First-principles data

Crystal & System & Theory & Si-Br Wiberg bond order (bond to the leaving group) & Intrinsic atomic orbital charge on the central Si [e] & Intrinsic atomic orbital charge on the leaving Br [e] & Si-O Wiberg bond order (new bond) \\
\hline
intermediate in the aqueous cleavage of the Si-Br bond of Si(SiH3)3-Br (a cluster model of silicon after a halogen's etch) by water & 4 further explicit waters, in pure water, associative path; at this point: adduct & ωB97M-V/SMD//B3LYP-D4 & 0.25 & 0.34 & -0.69 & 0.48 \\